Ca1 Co1 P2 Rh1 (I4̄m2), at 4 GPa
functional: r²SCAN
atomic volume: 14.5 Å^3/atom

Sc4InY2P7 (R-3m), at 4.5 GPa
functional: PET-OMAD-S (machine-learned potential)
atomic volume: 18.7 Å^3/atom